Simulation summary

r2SCAN+rVV10 predicts that HCOOH adsorbate on the clean (110) face of rutile-structured SnO2 (molecular adsorption, coverage 0.78 nm⁻²) (remark: at best metastable, as a reacted form is lower in r2SCAN+rVV10) has a min. d(O–Sn), adsorbate O to surface Sn of 2.19 Å, a largest adsorption-induced change in C-O bond length of -0.038 Å, a largest adsorption-induced change in C-H bond length of 0.006 Å and a largest adsorption-induced change in O-H bond length of 0.004 Å.